Formula & Space group & System & Functional & Remark & Surface energy [J/m2] \\
\hline
InAl$_{2}$NP$_{2}$ & No. 119 & (1 0 0) surface, slab thickness = 9.4 Å & HISS & doubtful: it includes the strain energy of another functional's geometry & 0.76 \\
Li$_{2}$CaI$_{4}$ & No. 12 & (1 1 0) surface, slab thickness = 4.3 Å & PBEsol & - & 0.17 \\